amorphous mixed oxide of indium, gallium and zinc in the atomic proportions 3:1:2, Ga atom (bonded to 5 O at 1.80 to 1.99 Å), defect-free, melt-quenched sample 6
functional: r2SCAN
remark: such values missed their lab check; a learned potential made the glass
nuclear quadrupole coupling constant C_Q of ⁷¹Ga: -6.5 MHz
quadrupolar asymmetry: 0.72